Compound & Space group & System & Method & Result \\
\hline
tetragonal LaLuAl$_{2}$O$_{6}$ & P4/mmm, #123 & pressure: 12 GPa & TPSS & mean electron effective mass 0.45 electron masses \\
Sc2HfTiRu2Co2 & P4mm & +1.12% shear strain between [001] and [110] & PBEsol & net magnetic moment 0.0 μB per atom \\